Calculated properties

trirutile-type MgBi₂O₆, chromium substitutional on magnesium, 1 out of 4 / r2SCAN (remark: doubtful: the moment doesn't fit the electron count, so bands are partly filled on this k-mesh) / net μ_spin per cell 3.104 Bohr magnetons / largest local spin magnetic moment μ_spin 2.791 Bohr magnetons
Hg₃SSeTe in Imm2, phosphorus substitutional on sulfur, 1 out of 5 / vdW-DF-C09 (remark: doubtful) / net μ_spin per cell 0.425 Bohr magnetons / largest local spin magnetic moment μ_spin 0.091 Bohr magnetons
cobalticyanic acid in P-31m, neutral lithium interstitial, supercell size: 32 atoms / TASK / net μ_spin per cell 0.994 Bohr magnetons / largest local spin magnetic moment μ_spin 0.814 Bohr magnetons
ordered Mg₀.₂Cd₀.₈S in Cm, phosphorus substitutional on sulfur (site 2 of 5), 1 out of 15 / PBEsol (remark: doubtful) / net μ_spin per cell 1 Bohr magnetons
Al₃As₂Sb in P6₃mc, tin substitutional on arsenic (site 1 of 2), 1 out of 16 / r2SCAN (remark: doubtful: the moment doesn't fit the electron count, so bands are partly filled on this k-mesh) / net μ_spin per cell 0.554 Bohr magnetons / largest local spin magnetic moment μ_spin 0.055 Bohr magnetons
Mg₂VI₆ in P-31m, neutral iodine-on-magnesium antisite defect, supercell size: 27 atoms / r2SCAN+D3(BJ) (remark: doubtful: the moment doesn't fit the electron count, so bands are partly filled on this k-mesh) / net μ_spin per cell 9 Bohr magnetons / largest local spin magnetic moment μ_spin 2.758 Bohr magnetons
hexagonal indium zinc sulfide in P-3m1, lead substitutional on indium (6-fold site), 1 out of 12 / optB86b-vdW (remark: doubtful) / net μ_spin per cell 0.334 Bohr magnetons / largest local spin magnetic moment μ_spin 0.051 Bohr magnetons
cubic indium digermanate, rhenium substitutional on germanium, 1 out of 8 / OFR2 (remark: doubtful: the moment doesn't fit the electron count, so bands are partly filled on this k-mesh) / net μ_spin per cell 2.889 Bohr magnetons / largest local spin magnetic moment μ_spin 2.250 Bohr magnetons
CoNiCuSi in F-43m, gold substitutional on cobalt, 1 out of 8 / EV93 (remark: doubtful) / net μ_spin per cell 5.344 Bohr magnetons
Ga3Al5P5As3 in Cm, neutral P vacancy (site 1 of 5), 32-atom cell / PBEsol (remark: doubtful) / net μ_spin per cell 0.087 Bohr magnetons / largest local spin magnetic moment μ_spin 0.013 Bohr magnetons
MgHfZr₆ in P4/mmm, manganese substitutional on zirconium (next to 4 Hf and 8 Zr), 1 out of 24 / HSE06 (remark: doubtful) / net μ_spin per cell 3.731 Bohr magnetons
SrTiSi₂O₇ in Cmcm, iron substitutional on titanium, 1 out of 4 / PBEsol / net μ_spin per cell 4 Bohr magnetons / largest local spin magnetic moment μ_spin 2.775 Bohr magnetons
lithium hexafluoroplumbate(IV) in R3, manganese substitutional on lithium (site 1 of 2), 1 out of 8 / r2SCAN / net μ_spin per cell 5.926 Bohr magnetons / largest local spin magnetic moment μ_spin 3.899 Bohr magnetons
CsSnF₂Br in Cm, neutral missing fluorine atom, supercell size: 35 atoms / AM05 / net μ_spin per cell 1 Bohr magnetons / largest local spin magnetic moment μ_spin 0.680 Bohr magnetons
NaBaBO₃ in C2/m, neutral missing barium atom, supercell size: 48 atoms / PBEsol / net μ_spin per cell 2 Bohr magnetons / largest local spin magnetic moment μ_spin 0.125 Bohr magnetons
ordered Zr₀.₇₅Ti₀.₂₅O₂ in P-43m, bismuth substitutional on titanium, 1 out of 4 / LDA / net μ_spin per cell 0.999 Bohr magnetons / largest local spin magnetic moment μ_spin 0.195 Bohr magnetons